Computed values

* Hf4Co7Ge6 (Im-3m): DFT (PBEsol) (remark: doubtful: the average over energy may be far from the value at the Fermi level itself, and can even change the other way) density of states within about 0.4 eV of the Fermi level 0.454 states/eV per atom
* Ta2S5 (C2/m): r2SCAN meta-GGA mean distance from the S site to its 2 nearest neighbours 2.359 Å
* Th2Al (I4/mcm): r2SCAN meta-GGA lowest optical phonon at the zone centre (negative if imaginary) 70.20 cm⁻¹
* Hf2ZrC2N (I4mm): DFT (PBE) energy of formation -1.28 eV per atom